Calculated properties

transition-state theory on HSE06-D3(BJ)//r2SCAN+rVV10 predicts that the reaction O-[C4H12NSi]* + MoOCl4 → O-MoCl4(O[C4H12NSi])* at a full inhibitor layer of bis(dimethylamino)dimethylsilane (bound by SiMe2(NMe2)2 + H* → SiC4H12N* + C2H7N; 2.1 per nm²), less one molecule per cell, on amorphous SiO2 with 4.1 OH per nm² (1.45 nm² cell, gas at 10 Pa) (remark: not checked against measurements; its electronic state is in doubt; one patch of a glass that a learned potential made; the adsorbed precursor is ionized, so this holds only at about one per cell; the reference layer relaxed to a lower form; the slab has a lower form; with estimated vibrations) has a log10 of the rate constant of the reaction from the adsorbed state in s⁻¹ (400 °C) of -6.7.